Within r²SCAN, an Al adatom on the (100) surface of fcc Al (surface reconstruction not considered) (remark: not checked against measurements) is found to have a Vineyard attempt frequency of 0.58 THz and a magnitude of the saddle's imaginary frequency of 1.1 THz.
Within r²SCAN, the Sc vacancy on Al-terminated L12 Al3Sc(110) (ideal cut, lowest-energy termination) (remark: not checked against measurements; a lower path may exist) is found to have a Vineyard attempt frequency (along [001]) of 490 THz and a magnitude of the saddle's imaginary frequency (along [001]) of 1.7 THz.
the Au adatom on Al-terminated P21/m AuAl(001) (ideal cut, lowest-energy termination, cell with β = 92°) was studied in r²SCAN (remark: not checked against measurements; its lowest form is Al vacancy plus Al adatom plus Au adatom; a lower path may exist; this ideal face wouldn't be stable in equilibrium), where its Vineyard attempt frequency (across [010]) equals 0.36 THz and its magnitude of the saddle's imaginary frequency (across [010]) equals 0.9 THz.
Within r²SCAN, the Ni adatom on Ni-terminated δ-Ni2Si(100) (unreconstructed surface, lowest-energy termination) (remark: not checked against measurements) is found to have a Vineyard attempt frequency (along [010]) of 9.7 THz and a magnitude of the saddle's imaginary frequency (along [010]) of 1.7 THz.
Within r²SCAN, adsorbed atomic Cu on Al/Cu-terminated CuAl(100) (C2/m phase) (ideal surface cut, minimum-energy termination, setting with β = 125°) (remark: not checked against measurements; a lower form of the defect may exist; this ideal face wouldn't be stable in equilibrium) is found to have a Vineyard attempt frequency (along [0-10]) of 1.9 THz and a magnitude of the saddle's imaginary frequency (along [0-10]) of 0.4 THz.
Within r²SCAN, the Al adatom on Al/Au-terminated fluorite AuAl2(110) (ideal cut) (remark: not checked against measurements; this ideal face wouldn't be stable in equilibrium) is found to have a Vineyard attempt frequency (across [-110]) of 6.3 THz and a magnitude of the saddle's imaginary frequency (across [-110]) of 2.2 THz.
Within r²SCAN, Ti_ad on Si-terminated C54-TiSi₂(111) (ideal cut, with a the shortest axis and c the longest) (remark: not checked against measurements; a lower path may exist; uses lower magnetic states in which it wasn't relaxed; another, rearranged cut of this plane is lower; the path runs obliquely to this direction) is found to have a Vineyard attempt frequency (across [-110]) of 13 THz and a magnitude of the saddle's imaginary frequency (across [-110]) of 2.3 THz.
Within r²SCAN, a single Si vacancy at the Si-terminated R3̄m-CaSi₂(0001) surface (unreconstructed surface, lowest-energy termination) (remark: not checked against measurements; this ideal face wouldn't be stable in equilibrium) is found to have a Vineyard attempt frequency of 77 THz and a magnitude of the saddle's imaginary frequency of 3.9 THz.
Within r²SCAN, the silicon vacancy on the silicon-terminated (110) face of B20-type RhSi (unreconstructed surface, lowest-energy termination) (remark: not checked against measurements) is found to have a Vineyard attempt frequency (along [001]) of 15 THz and a magnitude of the saddle's imaginary frequency (along [001]) of 3.2 THz.
the aluminum vacancy at the aluminum-terminated (101) face of Al₃Ta in the D022 structure (unreconstructed surface, lowest-energy termination) was studied in r²SCAN (remark: not checked against measurements; this ideal face wouldn't be stable in equilibrium), where its Vineyard attempt frequency (across [010]) equals 2.7 THz and its magnitude of the saddle's imaginary frequency (across [010]) equals 2.6 THz.
Si_ad on Si-terminated LaSi₂(112) (ThSi₂ type) (unreconstructed surface, lowest-energy termination) was studied in r²SCAN (remark: not checked against measurements; this ideal face wouldn't be stable in equilibrium), where its Vineyard attempt frequency (across [-110]) equals 18 THz and its magnitude of the saddle's imaginary frequency (across [-110]) equals 3.0 THz.
the Si vacancy defect on the FeB-type HfSi(110) surface terminated by both Hf and Si atoms (surface reconstruction not considered) was studied in r²SCAN (remark: not checked against measurements; a lower path may exist; uses lower magnetic states in which it wasn't relaxed; another, rearranged cut of this plane is lower; this ideal face wouldn't be stable in equilibrium), where its Vineyard attempt frequency (along [001]) equals 55 THz and its magnitude of the saddle's imaginary frequency (along [001]) equals 3.3 THz.
the Si vacancy on Si/Zr-terminated C49 ZrSi2(001) (ideal cut) was studied in r²SCAN (remark: not checked against measurements; a lower path may exist; this ideal face wouldn't be stable in equilibrium), where its Vineyard attempt frequency (across [100]) equals 33 THz and its magnitude of the saddle's imaginary frequency (across [100]) equals 2.6 THz.
adsorbed atomic Hf on Al-terminated Al₃Hf(112) (D0_22 structure) (top atoms rearranged into the most stable geometry found in the bulk-terminated surface cell) was studied in r²SCAN (remark: not checked against measurements; its lowest form is Hf on Al's site plus Al adatom; a lower path may exist; no saddle was resolved above the path's highest minimum; the saddle point is unconfirmed; uses lower magnetic states in which it wasn't relaxed), where its Vineyard attempt frequency (across [11-1]) equals 17 THz and its magnitude of the saddle's imaginary frequency (across [11-1]) equals 0.7 THz.
the Si vacancy on Rh-terminated Pnma Rh2Si(100) (unreconstructed surface, lowest-energy termination) was studied in r²SCAN (remark: not checked against measurements), where its Vineyard attempt frequency (along [010]) equals 25 THz and its magnitude of the saddle's imaginary frequency (along [010]) equals 3.6 THz.
a surface vacancy in fcc Ir(311) (surface reconstruction not considered) was studied in r²SCAN (remark: not checked against measurements), where its Vineyard attempt frequency (along [0-11]) equals 44 THz and its magnitude of the saddle's imaginary frequency (along [0-11]) equals 1.1 THz.